When a (100)-oriented surface of LaPdZnGa₂ in I4̄m2 (film 4.3 angstroms in thickness) is calculated with HSE12s, the calculated energy gap is 0.00 eV.
We ran r²SCAN+SOC on a (110)-oriented surface of CaMgAgGa in F4̄3m (film 9.8 angstroms in thickness) (remark: doubtful: it includes the strain energy of another functional's geometry) and found that its surface energy γ is 0.70 J m-2.
When a (010)-oriented surface of InGaAsSb in Cm (film 6.5 angstroms in thickness) is calculated with DFT-PBEsol, the calculated lowest direct bandgap is 0.480 eV.
When Ni4CuAl5 in P4/mmm is calculated with DFT-PBEsol (remark: without LO-TO splitting), the highest optical phonon frequency at Γ is 376 cm-1.
When a (100)-oriented surface of BaPd₂InAl in P4/nmm (film 6.8 angstroms in thickness) is calculated with DFT-PBEsol, the workfunction is 3.50 eV.
When a neutral interstitial B atom (Bᵢ) in Sn₄As₃S in Cmmm (32-atom host supercell) is calculated with DFT (r2SCAN), the density of states within about 0.4 eV of the Fermi energy is 0.350 states/eV per atom.
When a two-dimensional structure of Ta₂WMoO₁₁ in R3m (layer count 1) is calculated with HLE17 (remark: doubtful), the VBM depth below vacuum is 10.86 eV.
When a neutral Ga self-interstitial (Gaᵢ) in In₃GaPSb₃ in R3m (supercell size: 32 atoms, reference: pure elements) is calculated with DFT-PBEsol, the defect formation energy is 1.17 eV.
We ran PBEsol+SOC on a (100)-oriented surface of Fr₂MoOCl₅ in I4mm (film 7.3 angstroms in thickness) and found that its maximum local spin moment is 0.801 μB and its largest single-atom μ_orb (magnitude) is 0.026 μB.
When Mg on the In site (Mg_{In}) (site 2 of 4) in In₄Al₄P₃As₅ in Cm (substituted fraction x = 1/8) is calculated with hybrid DFT (HSE06) (remark: doubtful: it includes the strain energy of another functional's geometry), the substitution energy is 0.35 eV.
When CaPd₆In₆ in Immm is calculated with r²SCAN+SOC (remark: doubtful: it includes the strain energy of another functional's geometry), the formation energy per atom is -0.59 eV atom⁻¹.
When Sc₃CuZn₃Si₂ in P6̄2m is calculated with SevenNet-l3i5 (machine-learned potential), the incompressibility is 103 GPa.
When a neutral Nb vacancy defect (v_{Nb}) in Nb₂Cr in I4/mmm (27-atom host supercell) is calculated with DFT-PBEsol, the density of states within about 0.4 eV of the Fermi energy is 1.148 states/eV per atom.
We ran DFT-PBEsol on Cd₂Zn₃S₄Se in I4̄m2 and found that its a-axis lattice constant is 3.943 Å, its length of lattice vector c is 28.27 Å, its mass density is 4.746 g cm⁻³, its mean nearest-neighbour distance is 2.385 Å and its closest atom–atom distance is 2.342 Å.
We ran hybrid DFT (HSE06) on Au on the Ag site (Au_{Ag}) (10-fold site) in CaAg₆Ga₄ in P6̄m2 (substituted fraction x = 1/18) and found that its density of states within about 0.4 eV of the Fermi energy is 0.309 states/eV per atom.
We ran DFT (r2SCAN) on a (0001)-oriented surface of rhombohedral holmium oxide fluoride (film 6.3 angstroms in thickness) and found that its magnetization M is 1.33 μB/atom.